Simulation summary

We ran DFT (r2SCAN) on ordered MnCo₂Ga₀.₅Al₀.₅ (space group P4/mmm, tetragonal) and found that its electric field gradient (EFG) Vzz at cobalt nuclei is -0.41 ×10²¹ V/m², its Co-site field-gradient asymmetry parameter is 0.95, its size of the Co NMR quadrupolar coupling CQ is 4.12 MHz, its highest Co NQR frequency is 0.797 MHz, its electric field gradient (EFG) Vzz at gallium nuclei is 0.18 ×10²¹ V/m² and its Ga-site field-gradient asymmetry parameter is 0.00.

When Pd3Zn2Al (space group Cmmm) is calculated with DFT (r2SCAN), the electric field gradient (EFG) Vzz at aluminum nuclei is -0.03 ×10²¹ V/m².

We ran DFT (r2SCAN) on YSc2AuC (space group P4/mmm) and found that its electric field gradient (EFG) Vzz at yttrium nuclei is -17.8 ×10²¹ V/m², its Y-site field-gradient asymmetry parameter is 0.00, its electric field gradient (EFG) Vzz at scandium nuclei is -13.5 ×10²¹ V/m², its Sc-site field-gradient asymmetry parameter is 0.03, its size of the Sc NMR quadrupolar coupling CQ is 71.8 MHz and its highest Sc NQR frequency is 15.4 MHz.

When SrPtAl2Ge (space group I4mm) is calculated with DFT (r2SCAN), the electric field gradient (EFG) Vzz at strontium nuclei is 3.81 ×10²¹ V/m², the Sr-site field-gradient asymmetry parameter is 0.00, the size of the Sr NMR quadrupolar coupling CQ is 28.1 MHz, the highest Sr NQR frequency is 4.69 MHz, the electric field gradient (EFG) Vzz at aluminum nuclei is 2.49 ×10²¹ V/m² and the Al-site field-gradient asymmetry parameter is 0.30.

We ran DFT (r2SCAN) on Hf4MnSb2 (space group I4/mcm) and found that its electric field gradient (EFG) Vzz at hafnium nuclei is 10.7 ×10²¹ V/m², its Hf-site field-gradient asymmetry parameter is 0.49, its size of the Hf NMR quadrupolar coupling CQ is 869 MHz, its highest Hf NQR frequency is 182 MHz, its electric field gradient (EFG) Vzz at manganese nuclei is 0.88 ×10²¹ V/m² and its Mn-site field-gradient asymmetry parameter is 0.00.

When LaAg₂ intermetallic (space group Imma, orthorhombic) is calculated with DFT (r2SCAN), the electric field gradient (EFG) Vzz at lanthanum nuclei is 6.49 ×10²¹ V/m², the La-site field-gradient asymmetry parameter is 0.38, the size of the La NMR quadrupolar coupling CQ is 32.3 MHz, the highest La NQR frequency is 6.83 MHz, the electric field gradient (EFG) Vzz at silver nuclei is 8.33 ×10²¹ V/m² and the Ag-site field-gradient asymmetry parameter is 0.07.

When C₈H₁₂Cl₄FeN₆ (space group P-1, triclinic) is calculated with r2SCAN+rVV10, the electric field gradient (EFG) Vzz at iron nuclei is 15.2 ×10²¹ V/m² and the Fe-site field-gradient asymmetry parameter is 0.40.

We ran DFT (r2SCAN) on LaRh₂In₅ intermetallic (space group Immm, orthorhombic) and found that its electric field gradient (EFG) Vzz at lanthanum nuclei is 14.4 ×10²¹ V/m², its La-site field-gradient asymmetry parameter is 0.21, its size of the La NMR quadrupolar coupling CQ is 71.5 MHz, its highest La NQR frequency is 15.3 MHz, its electric field gradient (EFG) Vzz at rhodium nuclei is -1.94 ×10²¹ V/m² and its Rh-site field-gradient asymmetry parameter is 0.21.

We ran DFT (r2SCAN) on NaEuCr2O8 (space group I-4m2) and found that its electric field gradient (EFG) Vzz at sodium nuclei is 0.48 ×10²¹ V/m², its Na-site field-gradient asymmetry parameter is 0.07, its size of the Na NMR quadrupolar coupling CQ is 1.21 MHz and its highest Na NQR frequency is 0.608 MHz.

We ran DFT (r2SCAN) on ZnTi4N3 (space group P63/mmc) and found that its electric field gradient (EFG) Vzz at zinc nuclei is -9.07 ×10²¹ V/m², its Zn-site field-gradient asymmetry parameter is 0.00, its size of the Zn NMR quadrupolar coupling CQ is 26.8 MHz and its highest Zn NQR frequency is 8.03 MHz.

We ran r2SCAN+rVV10 on BaCu₂Bi₂ intermetallic (space group P4/nmm, tetragonal) and found that its electric field gradient (EFG) Vzz at barium nuclei is 2.06 ×10²¹ V/m², its Ba-site field-gradient asymmetry parameter is 0.00, its size of the Ba NMR quadrupolar coupling CQ is 11.8 MHz and its highest Ba NQR frequency is 5.88 MHz.

When SrK₈Po₆ (space group I-42m, tetragonal) is calculated with r2SCAN+rVV10, the electric field gradient (EFG) Vzz at potassium nuclei is 0.67 ×10²¹ V/m², the K-site field-gradient asymmetry parameter is 0.71, the size of the K NMR quadrupolar coupling CQ is 0.977 MHz, the highest K NQR frequency is 0.528 MHz, the electric field gradient (EFG) Vzz at strontium nuclei is 5.03 ×10²¹ V/m² and the Sr-site field-gradient asymmetry parameter is 0.00.

When Ti2AuZn6 (space group Cmmm) is calculated with DFT (r2SCAN), the electric field gradient (EFG) Vzz at titanium nuclei is 3.02 ×10²¹ V/m², the Ti-site field-gradient asymmetry parameter is 0.68, the size of the Ti NMR quadrupolar coupling CQ is 18.1 MHz and the highest Ti NQR frequency is 3.68 MHz.

We ran DFT (r2SCAN) on the bismuth magnesium iridium oxide Bi₂MgIrO₆ (space group P2₁/c, monoclinic) and found that its electric field gradient (EFG) Vzz at bismuth nuclei is -21.5 ×10²¹ V/m², its Bi-site field-gradient asymmetry parameter is 0.84, its size of the Bi NMR quadrupolar coupling CQ is 219 MHz, its highest Bi NQR frequency is 34.4 MHz, its electric field gradient (EFG) Vzz at magnesium nuclei is 0.72 ×10²¹ V/m² and its Mg-site field-gradient asymmetry parameter is 0.80.

When RhCu₅Au₄ intermetallic (space group P4/mmm, tetragonal) is calculated with DFT (r2SCAN), the electric field gradient (EFG) Vzz at rhodium nuclei is -3.45 ×10²¹ V/m² and the Rh-site field-gradient asymmetry parameter is 0.00.

When Sc₂Ir₃In intermetallic (space group P-3m1, trigonal) is calculated with DFT (r2SCAN), the electric field gradient (EFG) Vzz at indium nuclei is 0.74 ×10²¹ V/m², the In-site field-gradient asymmetry parameter is 0.00, the size of the In NMR quadrupolar coupling CQ is 13.7 MHz and the highest In NQR frequency is 2.29 MHz.